Within HSE06, diffusion of interstitial Al in orthorhombic Si2N2O (singly positive) is found to have a migration barrier (along [0 0 1]) of 0.57 eV.

Within r2SCAN, the (100) facet of orthorhombic BaSiO3 [P212121] (outermost layer SiO, subsurface Ba2O4) is found to have an outer atoms move out from slab middle (Si) of -1.06 Å and an outer atoms move out from slab middle (O) of -0.06 Å.

Substitutional Ag (AgSi) in diamond cubic Si was studied in HSE06, where its net spin moment (charge 0) equals 3 μB and its net spin moment (charge -2) equals 1 μB.

The (101) surface of Ag2ScGaSe4 [I-4] (ending in Ag over Se, from the bulk band edges) was studied in r2SCAN+rVV10, where its ionization potential equals 6.16 eV.

A Sc–F defect pair (Sc_Si–F_i) in 4H-SiC was studied in r2SCAN, where its binding energy (positive if they attract) (Sc_Si(0) + F_i(+1) → Sc_Si–F_i(+1)) equals 1.38 eV, its binding energy (positive if they attract) (Sc_Si(-1) + F_i(+1) → Sc_Si–F_i(0)) equals 1.44 eV and its binding energy (positive if they attract) (Sc_Si(-1) + F_i(-1) → Sc_Si–F_i(-2)) equals 0.18 eV.

The (0001) facet of trigonal ordered In0.5Al0.5WO4 [P-3m1] (outermost layer half a plane of In, subsurface O) was studied in r2SCAN+U, where its surface energy equals 0.18 J/m².

Within PBE0, a N–Si defect pair (NO–SiHf) in polar orthorhombic HfO2 [Pca21] (remark: some electrons of N_O–Si_Hf(-2) may be the host's own) is found to have a binding energy (positive if they attract) (N_O(-1) + Si_Hf(-1) → N_O–Si_Hf(-2)) of 0.01 eV.

Within r2SCAN with HSE06 band edges, interstitial Si in chalcopyrite MgSiAs2 [I-42d] (remark: further charges may be stable) is found to have a transition level above valence band (+2/0) of 0.56 eV and a transition level below conduction band (+2/0) of 1.25 eV.

Within r2SCAN, the (001) surface of MgTi5O10 [P21/m] (ending in 2 O over O) is found to have an outer atoms move out from slab middle (O) of -0.10 Å.

Within r2SCAN, the (110) surface of Cr3Si [Pm-3n] (ending in half a plane of Cr over Cr and Si) is found to have an outer atoms move out from slab middle (Cr) of 0.03 Å.

An Al–Si defect pair (AlHf–SiHf) in monoclinic ordered Hf0.5Zr0.5O2 [Pc] (chemically ordered alloy) was studied in HSE06, where its binding energy (positive if they attract) (Fermi level at mid-gap) equals 0.81 eV and its binding energy (positive if they attract) (between neutral defects) equals 0.75 eV.

An O vacancy (VO) in Ruddlesden-Popper Al2La2SrO7 [I4/mmm] (2b position, fractional coordinates 0, 0, 0.5, optimal growth conditions for forming the defect) was studied in r2SCAN with HSE06 band edges (remark: further charges may be stable), where its formation energy with Fermi level at valence band top (charge +2) equals -6.26 eV, its formation energy with Fermi level at valence band top (charge +1) equals -2.62 eV and its formation energy with Fermi level at valence band top (charge 0) equals 1.57 eV.

The (0001) facet of trigonal Sn2VNb3C2 [P3m1] (outermost layer Sn, subsurface Nb, C, Nb, Sn and V) was studied in r2SCAN, where its work function equals 4.99 eV.

Within r2SCAN+rVV10 with HSE06 band edges, a Nb-on-Hf substitution (NbHf) in monoclinic HfTl2Se3 [P21/m] is found to have an emission width at 300 K (hole capture at charge -1) of 0.31 eV.

Within r2SCAN with HSE06 band edges, an O vacancy (VO) in rhombohedral YRbO2 [R-3m] (under the most favorable growth conditions for the defect) (remark: further charges may be stable) is found to have a formation energy with Fermi level at valence band top (charge +2) of -4.10 eV, a formation energy with Fermi level at valence band top (charge +1) of -1.45 eV and a formation energy with Fermi level at valence band top (charge 0) of 2.78 eV.

Within PBE0, Al on Ga's site next to F on O's site in InGaZnO4 [P2/m] (an ordered alloy) is found to have a binding energy (positive if they attract) (Al_Ga(0) + F_O(+1) → Al_Ga–F_O(+1)) of 0.08 eV.

Within r2SCAN, a neutral Sn vacancy (VSn) in hexagonal Sn6Mn6Hf [P6/mmm] (Wyckoff 2d, x = 1/3, y = 2/3, z = 0.5, tin-rich growth) is found to have a unrelaxed formation energy of 1.67 eV and a change of net moment of 2.6 μB.

Within r2SCAN with HSE06 band edges, a Si interstitial (Si_i) in chalcopyrite-type ZnSiP2 is found to have a transition level above valence band (+2/0) of 1.08 eV, a transition level below conduction band (+2/0) of 0.91 eV, a transition level above valence band (0/-1) of 1.79 eV and a transition level below conduction band (0/-1) of 0.20 eV.

The (021) facet of triclinic AlPSe3S [P1] (outermost layer 2 Se, subsurface AlP, from the bulk band edges) was studied in HSE06, where its ionization potential equals 6.85 eV.

An O vacancy (VO) in normal spinel TiMg2O4 [Fd-3m] (under the most favorable growth conditions for the defect) was studied in r2SCAN with HSE06 band edges, where its formation energy with Fermi level in mid gap equals 1.17 eV.

Within r2SCAN+rVV10 with HSE06 band edges, an O-on-Bi substitution (OBi) in orthorhombic BiMgBa2Sb [Cmc21] is found to have a zero phonon line (hole capture at charge 0) of 0.89 eV, a relaxation energy (hole capture at charge 0) of 0.33 eV, a mean phonon energy (hole capture at charge 0) of 26 meV, a lower bound on the Huang Rhys factor (hole capture at charge 0) of 13.0, a classical barrier to nonradiative capture (hole capture at charge 0) of 0.23 eV and an emission peak if radiative (hole capture at charge 0) of 0.55 eV.

A Be-on-B substitution (BeB) in rhombohedral Sr6YAlB6O18 [R-3] (under the most favorable growth conditions for the defect) was studied in r2SCAN with HSE06 band edges, where its formation energy with Fermi level in mid gap equals 0.15 eV.

A B–vacancy defect pair (BGa–VAs) in zincblende GaAs was studied in HSE06 (remark: the host may rearrange around B_Ga–v_As(-1); B_Ga–v_As can rearrange into a lower defect; v_As can rearrange into a lower defect), where its binding energy (positive if they attract) (B_Ga(0) + v_As(-1) → B_Ga–v_As(-1)) equals -0.29 eV.

The (100) facet of orthorhombic Bi2OS2 [Cmc21] (outermost layer Bi2OS2, subsurface Bi2OS2, from the bulk band edges) was studied in HSE06, where its electron affinity equals 3.16 eV.